Computed values

HSE06 ΔSCF on r2SCAN+rVV10 geometries gives a C atom (in C6H19N3OTa; bonded to 3 H and N; one of 6 alike) of the adsorbed product of the step O-Ta(NMe2)4* + H2O → O-Ta(NMe2)3(OH)* + HNMe2 (earlier: Ta(NMe2)5 binds at O-H and loses NMe2 as HNMe2) on α-cristobalite SiO<sub>2</sub>(101) surface with 4.9 single silanol groups per nm² (areal coverage of 0.61 per square nanometer) (remark: its lab check passed, but had no case like this; the product may have lower forms) a C 1s core-level binding energy (CLBE, from the surface's pre-adsorption vacuum level, aligned to one measured peak) of 291.29 eV.